With rev-vdW-DF2, we obtain for adsorbed C₂H₂ on W(110) a d_min(C–W), adsorbate C to surface W of 2.15 angstrom, a C–H bond length in the adsorbate of 1.10 angstrom and a d_C–C of the adsorbed species of 1.44 angstrom.